First-principles data

methylated amorphous SiO2 (a model of SiOCH), with 2.8 Si-CH3 and 1.4 OH per nm², bis(acetylacetonato)dicarbonylruthenium adsorbed on a full inhibitor layer of bis(dimethylamino)dimethylsilane (bound by SiMe2(NMe2)2 + H* → SiC4H12N* + C2H7N; 0.7 per nm²), 1.45 nm² cell
functional: r2SCAN+rVV10
remark: one patch of a glass that a learned potential made; the slab may have a lower form
closest H···Si contact, H of the molecule to Si of the surface: 3.06 angstrom
height of the precursor Ru atom above the topmost heavy atom of the undisturbed layer: 0.8 angstrom
net QTAIM (Bader) charge of the adsorbed species: -0.01 e